When trigonal HgSSe2Zn2 (No. 156) is calculated with PBEsol, the bulk modulus is 62 GPa.
We ran MACE-MPA-0+D3(BJ) (machine-learned potential) on Bi3SbTe4Br4 (Cm) and found that its bulk modulus is 20 GPa.
When CaScS2 (P4/mmm) is calculated with PET-MAD-S 1.6 (machine-learned potential), the bulk modulus is 76 GPa.
When tetragonal Au5SbSi (No. 123) is calculated with PBEsol, the bulk modulus is 135 GPa.
We ran MACE-MPA-0 (machine-learned potential) on HfVInN (P-3m1) and found that its bulk modulus is 117 GPa.
When rhombohedral Cd2S5SeZn4 (No. 160) is calculated with Stillinger-Weber (force field), the bulk modulus is 80 GPa.
When monoclinic O3SiZn (No. 12) is calculated with PBEsol, the bulk modulus is 180 GPa. In the lab, O3SiZn (ilmenite) shows a bulk modulus of 216 GPa (K' assumed 4, static compression XRD).
We ran PBEsol on rhombohedral MgS2Te2Zn3 (No. 160) and found that its bulk modulus is 54 GPa.
When Zr2PdAu3 (P4mm) is calculated with HSE06, the bulk modulus is 164 GPa.
We ran HISS+SOC on K2CdSnCl6 (R-3) and found that its bulk modulus is 28 GPa.
We ran HSE06 on tetragonal TiZn2Zr (No. 123) and found that its bulk modulus is 115 GPa.
We ran PBEsol on LiMgBi (P63mc) and found that its bulk modulus is 30 GPa.
We ran r2SCAN+rVV10 on rhombohedral Ga2GeSe2Sn (No. 160) and found that its bulk modulus is 35 GPa.
When monoclinic Mg4O3S2Sr (No. 8) is calculated with PBEsol, the bulk modulus is 71 GPa.
We ran PBEsol on rhombohedral Cd2Fe3Si (No. 166) and found that its bulk modulus is 145 GPa.
We ran PBEsol on tetragonal C4MoNbTi2 (No. 99) and found that its bulk modulus is 303 GPa.
When monoclinic Hg2Mg3O6Zn (No. 6) is calculated with PBEsol, the bulk modulus is 126 GPa.
We ran PBEsol on Li5CuO2Te (P4/mmm) and found that its bulk modulus is 48 GPa.
We ran PBEsol on triclinic Ge3P4RuSn (No. 1) and found that its bulk modulus is 106 GPa.
When tetragonal FeMgNNi2 (No. 123) is calculated with PBEsol, the bulk modulus is 188 GPa.
We ran PBEsol on rhombohedral BiRbSe2 (No. 166) and found that its bulk modulus is 35 GPa.
We ran HSE06 on MnPb2 (I4/mcm) (remark: not the ground state) and found that its bulk modulus is 44 GPa.
When rhombohedral Cl6CsNa2Y (No. 146) is calculated with PET-OMAD-S (machine-learned potential), the bulk modulus is 16 GPa.
We ran SevenNet-0 (machine-learned potential) on orthorhombic Cr3CuIr2Zr6 (No. 65) and found that its bulk modulus is 183 GPa.
When HfZr3CN3 (Pm-3m) is calculated with LDA, the bulk modulus is 281 GPa.
When rhombohedral Al5InN4P2 (No. 146) is calculated with PET-OMat-S (machine-learned potential), the bulk modulus is 108 GPa.
We ran MACE-MPA-0+D3(BJ) (machine-learned potential) on triclinic Al2BrCl2I3 (No. 1) and found that its bulk modulus is 15 GPa.
When tetragonal CuMg2Ni (No. 123) is calculated with PBEsol, the bulk modulus is 86 GPa.
We ran PET-OMat-S (machine-learned potential) on tetragonal GeN2Na2 (No. 139) and found that its bulk modulus is 37 GPa.
When CaAs2S4 (R-3m) is calculated with SevenNet-l3i5+D3(BJ) (machine-learned potential), the bulk modulus is 50 GPa.
When tetragonal AuCaNiSi2 (No. 119) is calculated with HSE12s, the bulk modulus is 109 GPa.
When MgBeZn4Se6 (P3m1) is calculated with PET-OMat-S (machine-learned potential), the bulk modulus is 55 GPa.